formula & space group & case & theory & remark & specific surface energy [J/m^2] \\
\hline
HfTaNiSi$_{2}$ (hafnium tantalum nickel silicide) & No. 12 & (0 1 0) surface, 5.7 Å film & DFT-LDA & doubtful: it includes the strain energy of another functional's geometry & 2.95 \\
CaZnGe & P-6m2 & (11-20) surface, 4.2 Å film & r²SCAN & doubtful: it includes the strain energy of another functional's geometry & 1.06 \\
NaLiZnTe$_{2}$ (sodium lithium zinc telluride) & No. 156 & (11$\bar{2}$0) surface, 11.0 Å film & GGA-PBEsol & - & 0.30 \\
Cr$_{2}$AgS$_{4}$ (chromium silver sulfide) & No. 12 & (0 0 1) surface, 10.5 Å film & HSE & doubtful: it includes the strain energy of another functional's geometry & 1.56 \\
Co-Ni compound CoNi$_{5}$ & No. 123 & (1 0 1) surface, 11.9 Å film & GGA-PBEsol & - & 2.72 \\
Pd-Al compound Pd$_{7}$Al$_{3}$ & No. 12 & (1 1 0) surface, 15.4 Å film & DFT-LDA & doubtful: it includes the strain energy of another functional's geometry & 2.18 \\
In2TeS4 & I4/m & (100) surface, 3.6 Å film & r²SCAN & - & 0.45 \\
RbSbF$_{3}$Br(0 1 0) surface & No. 2 & 13.6 Å film & HSE & - & 0.10 \\
BaRhZn2 & R3m & (11-20) surface, 4.4 Å film & SG4 & doubtful: it includes the strain energy of another functional's geometry & 0.82 \\
Y2BiSbO8 & Cmmm & (010) surface, 7.2 Å film & HSE & - & 0.56 \\
Mo2SiGe3 & Cm & (010) surface, 4.9 Å film & DFT-LDA & doubtful: it includes the strain energy of another functional's geometry & 2.28 \\
Au-Ag-In compound AuAg$_{2}$In & No. 119 & (1 0 0) surface, 6.3 Å film & GGA-PBEsol & - & 1.00 \\